First-principles data

Co2Cu3Pd3 [Pmmn], 2 + 2 superlattice by PBEsol => formation energy per atom 0.09 eV per atom
Sn2Ge2SSe3 [Pm], 2 + 2 superlattice by r²SCAN+rVV10 => average nearest-neighbor distance around Ge (CN = 3) 2.553 Å, average nearest-neighbor distance around Sn (CN = 3) 2.718 Å